| Compound | System | Method | Remark | Quadrupolar coupling constant of ⁹¹Zr [MHz] | Electric field gradient asymmetry parameter |
|---|---|---|---|---|---|
| monoclinic ZrO$_2$ | vacancy–Ti complex (V$_{\mathrm{O}}$–Ti$_{\mathrm{Zr}}$), charge 0, spin 1, on the O site with 3 Zr at a mean 2.09 Å, about C1 symmetry, nucleus: Zr with 6 O at 2.04 to 2.16 Å, 4.14 Å from the atom with the most spin | HSE06 hybrid DFT | not checked against measurements | -65.1 | 0.37 |